DFT results

amorphous Si30B8O72 (borosilicate glass, 4 B : 15 Si), reaction Si-O + NH3 → Si-NH2 + H-O of one molecule with one Si-O bond, reactant geometry with the molecule by one typical bond, r(Si–O) = 1.61 Å, θ(Si–O–Si) = 144°, CN(attacked Si) = 4 O, CN(leaving O) = 2 Si; r²SCAN+rVV10 (remark: the glass is a bond-switching model); QTAIM charge of the attacked Si center: 3.28 e; Bader charge on the leaving O atom: -1.63 e; net atomic charge of the molecule's N from Bader analysis: -1.17 e; Bader charge of the transferred hydrogen: 0.40 e